Relaxed structures from a DFT study of the aqueous equilibrium [TeO(OH)2(H2O)2] + C2H2O4 ⇌ [Te(C2HO4)(OH)3(H2O)2]; ligand, in any protonation state: oxalate

They can include metastable forms and fragments. Learned potentials proposed many of the starting structures.

A dissolved species (2 C, 6 H, 8 O and 1 Te atoms, singlet), relaxed in B3LYP-D4 in a continuum of water:
17
pbc="F F F"
Te -0.444 -0.137 -0.047
O 0.73 -1.862 0.973
C 1.888 -1.539 1.415
O 2.699 -2.277 1.968
C 2.256 -0.039 1.196
O 1.348 0.685 0.576
O 3.314 0.426 1.573
O -2.975 -0.364 -0.584
O -0.792 1.799 -0.368
O 1.086 -0.041 -2.229
O -1.156 -0.012 1.781
H -3.496 0.359 -0.195
H -3.131 -0.299 -1.541
H -1.524 1.903 -1.002
H 0.532 -0.237 -3.003
H 1.399 0.867 -2.374
H -1.735 0.769 1.861

A dissolved species (2 C, 4 H, 7 O and 1 Te atoms, singlet), relaxed in B3LYP-D4 in a continuum of water:
14
pbc="F F F"
Te -0.154 0.617 -0.027
O -0.575 -0.737 1.477
C -1.324 -1.797 1.242
O -1.588 -2.613 2.101
C -1.856 -1.93 -0.219
O -1.475 -0.989 -1.003
O -2.575 -2.88 -0.508
O 1.011 2.296 -1.505
O 1.114 1.232 1.378
O 1.179 -0.556 -0.829
H 0.757 3.203 -1.26
H 1.979 2.266 -1.409
H 1.43 2.13 1.171
H 2.077 -0.242 -0.608

A dissolved species (2 C, 4 H, 7 O and 1 Te atoms, singlet), relaxed in B3LYP-D4 in a continuum of water:
14
pbc="F F F"
Te 0.776 -0.14 -1.899
O -0.097 -0.796 1.489
C 0.25 0.384 1.3
O 0.613 0.92 0.214
C 0.237 1.321 2.544
O -0.149 0.718 3.657
O 0.546 2.489 2.504
O 0.129 -1.737 -1.001
O 0.586 -1.079 -3.628
O -0.947 0.784 -2.048
H -0.349 -0.221 3.454
H 0.001 -1.544 -0.027
H -0.209 -1.642 -3.672
H -1.386 0.543 -2.886

A dissolved species (2 C, 2 H, 6 O and 1 Te atoms, singlet), relaxed in B3LYP-D4 in a continuum of water:
11
pbc="F F F"
Te -0.867 0.53 1.041
O 0.497 -0.884 0.456
C 1.549 -0.525 -0.268
O 2.378 -1.318 -0.649
C 1.629 0.997 -0.585
O 0.636 1.676 -0.116
O 2.574 1.438 -1.219
O -1.947 -1.007 1.649
O -1.795 0.669 -0.663
H -2.03 -1.73 0.999
H -2.626 0.154 -0.644

A dissolved species with 12 outer waters (2 C, 28 H, 19 O and 1 Te atoms, singlet), relaxed in B3LYP-D4 in a continuum of water:
50
pbc="F F F"
Te -0.255 -0.945 -0.732
O -0.385 -2.011 2.717
C -0.426 -0.766 2.636
O -0.799 -0.075 1.655
C 0.068 0.01 3.889
O 0.484 -0.763 4.873
O 0.083 1.223 3.958
O -0.724 -2.71 0.066
O -0.052 -1.769 -2.494
O -2.153 -0.494 -0.925
H 0.381 -1.698 4.588
H -0.653 -2.631 1.053
H -0.899 -2.206 -2.845
H -2.463 -0.377 -1.866
O -2.255 -2.826 -3.448
H -2.729 -1.971 -3.54
H -2.618 -3.243 -2.629
O 2.255 -1.876 -0.437
H 2.197 -2.823 -0.233
H 2.461 -1.434 0.43
O -3.113 -0.186 -3.434
H -2.485 0.453 -3.86
H -3.993 0.216 -3.487
O 0.817 -0.414 -4.725
H 0.573 -0.926 -3.917
H 0.727 -1.042 -5.458
O -1.134 1.411 -4.334
H -0.423 0.792 -4.648
H -1.199 2.118 -4.994
O -0.262 2.435 0.64
H -0.549 1.642 1.148
H -0.767 3.18 0.996
O 2.459 2.1 1.181
H 1.515 2.314 1.01
H 2.728 2.671 1.938
O 0.203 1.381 -1.901
H -0.078 1.951 -1.152
H -0.374 1.58 -2.67
O 3.3 3.638 3.322
H 3.048 4.569 3.228
H 2.825 3.324 4.131
O 2.624 -0.513 1.88
H 2.571 0.452 1.646
H 3.49 -0.622 2.299
O 1.987 2.579 5.494
H 1.245 2.096 5.069
H 1.564 3.22 6.085
O -2.92 -3.948 -1.024
H -2.174 -3.502 -0.555
H -3.723 -3.582 -0.624

A dissolved species with 12 outer waters (2 C, 28 H, 19 O and 1 Te atoms, singlet), relaxed in B3LYP-D4 in a continuum of water:
50
pbc="F F F"
Te 0.039 -0.599 0.31
O 0.31 -2.486 1.133
C -0.233 -3.557 0.605
O -0.082 -4.67 1.072
C -1.098 -3.31 -0.666
O -1.119 -2.1 -1.063
O -1.699 -4.261 -1.174
O 0.715 1.816 -0.332
O 1.273 -0.214 1.849
O 1.52 -1.051 -0.921
H 0.66 2.405 0.471
H 1.675 1.734 -0.551
H 1.5 0.733 1.863
H 2.245 -0.365 -0.884
O -1.841 -0.847 2.021
H -2.214 0.067 2.106
H -2.564 -1.402 1.631
O 0.648 3.363 1.862
H 0.257 2.952 2.671
H 1.552 3.606 2.112
O 0.565 -0.438 -3.524
H 0.011 0.335 -3.26
H 0.926 -0.759 -2.671
O -2.636 1.744 2.285
H -1.977 1.988 2.979
H -3.503 1.873 2.698
O -3.845 -2.45 1.105
H -4.036 -2.656 0.159
H -4.702 -2.22 1.494
O 2.629 0.439 -5.042
H 1.853 0.129 -4.502
H 2.261 1.075 -5.674
O -4.272 -3.223 -1.527
H -3.387 -3.64 -1.615
H -4.263 -2.49 -2.161
O 0.348 -0.314 4.445
H 0.697 -0.413 3.529
H 1.125 -0.377 5.02
O -0.902 1.721 -2.562
H -0.836 2.526 -3.095
H -0.348 1.892 -1.765
O 3.254 1.01 -0.909
H 3.706 1.218 -1.773
H 3.937 1.059 -0.223
O -0.576 2.205 4.025
H -0.229 1.31 4.284
H -0.666 2.711 4.847
O 4.353 1.588 -3.29
H 3.752 1.174 -3.964
H 5.216 1.169 -3.427

A dissolved species with 12 outer waters (2 C, 30 H, 20 O and 1 Te atoms, singlet), relaxed in B3LYP-D4 in a continuum of water:
53
pbc="F F F"
Te 0.747 -0.305 -0.355
O -0.059 -1.652 2.929
C 0.399 -0.499 3.096
O 0.862 0.276 2.226
C 0.388 0.005 4.573
O -0.133 -0.863 5.421
O 0.817 1.081 4.928
O 0.553 -2.155 0.371
O 0.248 -0.911 -2.156
O -1.126 0.119 0.11
H -0.4 -1.661 4.911
H 0.227 -2.082 1.315
H -0.752 -0.911 -2.256
H -1.742 -0.24 -0.589
O 2.972 -1.3 -1.27
H 3.274 -1.865 -0.519
H 2.735 -1.944 -1.971
O 0.557 3.038 1.98
H 0.705 2.079 2.141
H 0.719 3.467 2.852
O -2.377 -0.857 -2.025
H -2.926 -0.196 -2.517
H -2.748 -1.77 -2.112
O -2.926 -3.512 -2.044
H -2.002 -3.794 -1.817
H -3.112 -3.921 -2.903
O -3.618 1.3 -3.084
H -3.004 1.956 -2.659
H -3.524 1.447 -4.038
O 0.683 1.968 -1.751
H 1.178 1.807 -2.57
H 1.208 2.646 -1.24
O 3.188 -2.937 0.937
H 3.371 -3.864 0.722
H 2.217 -2.834 0.827
O 1.986 3.718 -0.205
H 1.495 3.543 0.641
H 1.788 4.639 -0.43
O 0.963 3.927 4.569
H 1.006 2.994 4.85
H 1.845 4.284 4.752
O -0.368 -4.183 -1.292
H -0.112 -3.485 -0.648
H 0.265 -4.041 -2.024
O -1.902 3.033 -1.845
H -2.037 2.998 -0.869
H -0.995 2.667 -1.946
O -1.996 2.606 0.92
H -1.17 2.942 1.335
H -1.75 1.681 0.693
O 1.615 -3.054 -3.053
H 1.032 -2.271 -2.901
H 1.735 -3.114 -4.013
